First-principles data

Within r2SCAN, the (0001) surface of SrNi2Ge [P63/mmc] (no spin) is found to have a surface energy σ of 1.04 J/m2.